Computed values

At the r2SCAN level, Dion–Jacobson rubidium calcium niobate shows a Pugh ratio (K/G) of 2.92, a longitudinal wave speed cL of 5.77 km s⁻¹, a speed of sound (transverse waves) of 2.80 km s⁻¹, an average sound speed v_avg of 3.14 km s⁻¹, a characteristic Debye temperature Θ of 385 K and a κph,min of 1.1 W/(m·K).

At the r2SCAN level, Mg4Ga2N in I41/amd (remark: metallic, and in good metals electrons carry most of the heat) shows a Pugh ratio (K/G) of 1.19, a longitudinal wave speed cL of 6.52 km s⁻¹, a speed of sound (transverse waves) of 4.10 km s⁻¹, an average sound speed v_avg of 4.52 km s⁻¹, a characteristic Debye temperature Θ of 532 K and a κph,min of 1.3 W/(m·K).

At the r2SCAN level, Al14GaGe in Amm2, orthorhombic (remark: metallic, and in good metals electrons carry most of the heat) shows a Pugh ratio (K/G) of 3.13, a longitudinal wave speed cL of 6.07 km s⁻¹, a speed of sound (transverse waves) of 2.88 km s⁻¹, an average sound speed v_avg of 3.24 km s⁻¹, a characteristic Debye temperature Θ of 381 K and a κph,min of 1.0 W/(m·K).

According to r2SCAN, CrMnSe4V in Cm, monoclinic (remark: metallic, and in good metals electrons carry most of the heat) has a Pugh ratio (K/G) of 1.99, a longitudinal wave speed cL of 4.60 km s⁻¹, a speed of sound (transverse waves) of 2.52 km s⁻¹, an average sound speed v_avg of 2.81 km s⁻¹, a characteristic Debye temperature Θ of 307 K and a κph,min of 0.72 W/(m·K).